When TaTiH3 (Cmmm) is calculated with r²SCAN, the ΔE_f is -0.34 eV/atom. We ran DD-r2SCANH with spin-orbit coupling on MoP2Se2 (P63/mmc) and found that its DD-r²SCANH direct–fundamental gap difference E_g,dir − E_g is 0.70 eV.